Computed values

Within PBEsol, K2Fe2AlGaH12 (space group C2) (+3% biaxial strain in the (001) plane) is found to have an energy relative to the unstrained cell of 3.748 meV/atom and a mean in-plane stress, positive in tension of 2.149 GPa.

Within r²SCAN, Ga₂Al₃BAs₆ (space group #8) (biaxial ε∥ = -1.2%, (010) plane) is found to have an energy relative to the unstrained cell of 3.523 meV/atom and a mean in-plane stress, positive in tension of -2.249 GPa.

BaLa₂MgS₅ (space group #140) (uniaxial [110] strain of +2%) was studied in PET-OMAD-S (machine-learned potential), where its energy relative to the unstrained cell equals 1.572 meV/atom and its uniaxial stress, positive in tension equals 1.088 GPa.

Ca2Ti2SnO8 (space group C2/m) (+3% uniaxial strain along [001]) was studied in rigid-ion Morse (force field), where its energy relative to the unstrained cell equals 7.607 meV/atom and its uniaxial stress, positive in tension equals 6.188 GPa.